Calculated properties

We ran PBE0-D3(BJ)//ωB97X-D3(BJ) on gaseous GaH2(SiMe3) (name: dihydrido(trimethylsilyl)gallium) (remark: not checked against measurements) and found that its vertical ionization energy is 8.67 eV, its adiabatic ionization energy is 7.80 eV, its vertical electron affinity is 0.41 eV, its adiabatic electron affinity is 0.59 eV and its anion vertical detachment energy is 1.07 eV. We ran HSE on OH-substituted 1T-HfS$_2$ single layer, OH on the S sublattice, free-standing (remark: depends on the cell's size; not checked against measurements) and found that its formation energy when neutral (from O2 gas, H2 gas and α-S) is -1.32 eV. We ran RPBE on a regular Ga-O bond near the interface of Al2O3 on GaN(0001) (0.1 Å into the amorphous Al2O3 from interface 1, the Ga face, (0001), of GaN against Al2O3, total charge 0, reaction: Ga-O + H2 → Ga-H + H-O) (remark: one path at one site in one model; not checked against measurements) and found that its energy of the initial state relative to the neutral site alone and H2 in the gas is 1.32 eV, its energy of the transition state relative to the neutral site alone and H2 in the gas is 2.23 eV and its energy of the final state relative to the neutral site alone and H2 in the gas is 2.11 eV. We ran r2SCAN + T-matrix and Boltzmann transport on substitutional Zn on the Ga site in GaP (gallium(III) phosphide) (charge -1, no free-carrier scattering, 1e20 defects/cm³) (remark: this method missed its lab check on dopants that give free carriers) and found that its lattice thermal conductivity at 300 K (with only the defect's mass change) is 103 W/(m K). We ran r2SCAN+rVV10 on the reaction Al(CH3)2* + F* + Al(CH3)3(g) → Al(CH3)3* + AlF(CH3)2(g) at a top Al atom (originally bonded to 3 F and 3 O) on (0001) surface of fluorinated α-Al$_2$O$_3$, 10.2 F atoms/nm² (in a rebuilt form of the surface, 1.37 nm² cell) (remark: not checked against measurements; a state may be metastable; the starting site has a lower form; the surface has many rebuilt forms, and lower ones may exist) and found that its reaction energy of the ligand's uptake is 0.07 eV. When the reaction CH3* + H* → CH4(g) (recombinative desorption) at two neighbouring top atoms (Ga-CH3 and Ga-H) on H/GaN(0001) (adsorbed H outside the reacting site, 1 Si atom in the nearest like top-layer site not bonded to it) (H on three top atoms in four, 1.05 nm² cell) is calculated with r2SCAN+rVV10, the C-H distance at the transition state (a bond that the reaction forms) is 1.34 Å, the Ga-C distance at the transition state (a bond that the reaction breaks) is 2.19 Å, the Ga-H distance at the transition state (a bond that the reaction breaks) is 1.96 Å and the lower bound on the transition state's imaginary frequency is 1048 cm-1. When the gas-phase dissociative ionization e⁻ + SnH2(NMe2) → SnH2⁺ (as loosely held pieces) + NMe2 + 2 e⁻ is calculated with r2SCAN-D4//ωB97X-D3(BJ) (remark: not checked against measurements), the thermochemical threshold energy at 0 K is 9.44 eV. When gaseous CdF2 (name: cadmium difluoride) is calculated with ωB97M-V//ωB97X-D3(BJ), the change in the cation's energy on relaxing from the neutral's geometry is -0.22 eV and the change in the anion's energy on relaxing from the neutral's geometry is -0.78 eV. We ran PBE0-D3(BJ)//ωB97X-D3(BJ) on the gas-phase dissociative ionization e⁻ + Pt(MeCp)Me → PtMe⁺ + MeCp + 2 e⁻ (remark: not checked against measurements; a ground state's spin is unsure; lacks the spin-orbit correction) and found that its thermochemical threshold energy at 0 K is 11.39 eV. When MoCl5 adsorbed on a full inhibitor layer of aniline (bound by aniline → C6H6N* + H*; 1.7 per nm²), less one molecule per cell, on HfO$_2$ (amorphous, bare surface) (1.19 nm² cell, gas at 10 Pa) is calculated with transition-state theory on r2SCAN+rVV10 (remark: not checked against measurements; one patch of a glass that a learned potential made; the reference layer relaxed to a lower form; with estimated vibrations), the log10 of the equilibrium fractional coverage by the intact molecule, ignoring reactions (400 °C) is 0.0. When an interstitial H atom complexed with an interstitial C atom in Si (silicon) (charge +1, Cs symmetry, local vibrational mode: the highest of 7, mainly a stretch of C-H) is calculated with RPBE at r2SCAN's lattice, the harmonic wavenumber (64-site cell, one k-point) is 2905 cm-1. We ran r²SCAN on an O atom (bonded to 1 In and 2 Ga; 2.65 Å from the defect) at an O vacancy (charge +2; the missing O was bonded to 2 In and 2 Ga; nearest metals Ga at 2.0 Å, Ga at 2.3 Å, In at 2.5 Å, In at 2.5 Å and Ga at 3.0 Å) in amorphous InGaZnO4 (cooled at 3 K/ps) (remark: not checked against measurements; a learned potential made the glass; without the cell's charged background, about 0.2 eV higher per unit of positive charge; with the core hole its sign may differ) and found that its initial-state O 1s binding-energy shift (relative to its element's mean in the defect-free film) is 0.57 eV and its initial-state O 1s binding-energy shift (relative to the same atom without the defect) is 0.32 eV. When a surface Si atom (bonded to 3 O, and to Ge of the adsorbate; 1.7 Å below the adsorbate-free surface's top heavy atom) beside reacted GeH2 (turned into GeH3O (with OH from the slab, on Si)) on α-cristobalite SiO$_2$(101) surface with 4.9 single silanol groups per nm² (coverage 0.61 per nm²) is calculated with PBEsol ΔSCF on r2SCAN+rVV10 geometries (remark: its lab check passed, but had no case like this; other products may be lower), the core-level Si 2p3/2 binding energy (from the vacuum level of the adsorbate-free surface, calibrated to one measured line) is 107.83 eV and the core-level Si 2p3/2 binding-energy shift (relative to the substrate's own line) is -0.57 eV. We ran HSE on substitutional P on the Si site in beta-silicon nitride (charge 0, spin 1/2, about C1 symmetry, nucleus: N with 1 P at 1.69 Å and 2 Si at 1.74 to 1.75 Å, 1.69 Å from the atom with the most spin) (remark: this charge is never the stable one) and found that its principal ¹⁴N hyperfine value (smallest in size) is 20.6 MHz, its principal ¹⁴N hyperfine value (middle in size) is 20.7 MHz, its principal ¹⁴N hyperfine value (largest in size) is 28.9 MHz and its core-polarization part of the isotropic ¹⁴N hyperfine coupling is -1.96 MHz. When Lu-doped wurtzite Al$_{0.75}$Sc$_{0.25}$N with Lu on 4.17% of cation sites (stress-free, one quasi-random Al34Sc12Lu2N48 cell) is calculated with HSE (remark: the same calculation in r2SCAN+rVV10 missed its lab check), the electromechanical coupling kt² is 16.9 %. When phenol adsorbed on bare Ir(111) (coverage 0.98 per nm², intact) is calculated with r2SCAN+rVV10, the net Bader charge on the adsorbate is -0.10 e and the work function change on adsorption is -1.17 eV. When an unsupported (110) film with a thickness of 1.24 nm, made of RuSi (ruthenium monosilicide) (space group Pm$\bar{3}$m) (6 atomic layers, 300 K, current along [1-10]) is calculated with PBEsol on rescaled r2SCAN geometries (remark: not checked against measurements), the ballistic conductance per width (Fermi level shifted by -0.2 eV) is 9.40 G₀/nm, the ballistic conductance per width (Fermi level shifted by -0.1 eV) is 8.56 G₀/nm, the ballistic conductance per width (Fermi level shifted by +0.1 eV) is 7.21 G₀/nm and the ballistic conductance per width (Fermi level shifted by +0.2 eV) is 6.67 G₀/nm. We ran HSE06 (partly with r2SCAN force constants) + T-matrix and Boltzmann transport on an interstitial B atom in β-silicon carbide (charge +3, no free-carrier scattering, 1e20 defects/cm³) (remark: the same calculation in r2SCAN missed its lab check on dopants that give free carriers; the defect's scattering is probably a little low; may not be converged in the phonon mesh) and found that its reduction of the lattice thermal conductivity at 300 K is 33 % and its added thermal resistivity at 300 K is 0.91 m K/kW. When an O vacancy (charge +1; the missing O was bonded to 3 In; nearest metals In at 1.9 Å, In at 2.0 Å, In at 2.9 Å, In at 3.6 Å and In at 3.7 Å) in amorphous form of In$_2$O$_3$ is calculated with HSE06 on r2SCAN geometries (remark: not checked against measurements; a learned potential made the glass; it may ionize in a larger cell; this form is never the stable one in HSE06), the standard deviation of the whole ESR pattern from In, Ga and H hyperfine splittings is 292.8 mT, the standard deviation of the whole ESR pattern from In, Ga and H hyperfine splittings (without the nucleus that adds most) is 151.8 mT and the participation ratio of the spin (as a share of a cell of about 180 atoms) is 0.053. We ran r2SCAN+rVV10 on the reaction B-N + NH3 → B-NH2 + H-N of one molecule with one B-N bond in sp²-bonded amorphous BN (at one 1.48 Å bond picked for a low transition state, with the attacked B bonded to 3 N, and the leaving N to 3 B at angles of 102° and 143° to the bond, in the product) (remark: the glass is a bond-switching model; other bonds change too) and found that its Bader charge of the attacked B is 2.27 e, its Bader charge of the leaving N is -1.94 e, its Bader charge of the molecule's N is -1.64 e and its Bader charge of the transferred H is 0.42 e. We ran transition-state theory on r2SCAN+rVV10 on one NH3 molecule in hydrogenated amorphous silicon carbide (SiC:H) with 42% H (modelled as Si40C44H60) (at one cell's bottleneck, centred 1.47 Å from the nearest atom of the undisturbed glass, closest contact H to H 1.69 Å) (remark: not checked against measurements; the glass is a bond-switching model; a lower path may be missing; uncertain by an order of magnitude or more; a real film may be far more permeable) and found that its log10 of the permeability in mol/(m s Pa) (that cell's, dilute gas, 25 °C) is -31.9, its log10 of the permeability in mol/(m s Pa) (that cell's, dilute gas, 200 °C) is -25.8 and its log10 of the permeability in mol/(m s Pa) (that cell's, dilute gas, 400 °C) is -22.7. When an Ir atom inserted into amorphous TaB$_2$ (relaxed from the largest voids, mean over sites) is calculated with r²SCAN (remark: a learned potential made the glass), the Bader charge of Ir (at rest) is -0.87 e, the Bader volume of Ir (at rest) is 16.3 Å³, the magnetic moment of Ir (at rest) is 0.0 μB and the distance from Ir to its nearest atom (at rest) is 2.10 Å. We ran r2SCAN + Kubo-Greenwood on PBEsol geometries on atomic site-swapping disorder in Mo$_3$Si (trimolybdenum silicide) (space group Pm$\bar{3}$n) (long-range order parameter 0.75, where 1 is ordered and 0 random, atoms at rest, averaged over directions) (remark: not checked against measurements) and found that its residual resistivity is 99.6 μΩ cm. When the reaction Ru(C6H6)(tmm)(g) + 17/6 chd(g) → Ru(s) + 23/6 C6H6(g) + 2 C2H4(g) + 11/6 H2(g) (chd: 1,3-cyclohexadiene, tmm: trimethylenemethane) is calculated with optB88-vdW//rev-vdW-DF2 (remark: this method missed its lab check, putting depositions too far uphill), the electronic reaction energy is -1.93 eV, the reaction free energy with each gas at 1 bar (200 °C) is -4.87 eV, the reaction free energy with each gas at 1 bar (300 °C) is -5.38 eV and the reaction free energy with each gas at 1 bar (400 °C) is -5.90 eV.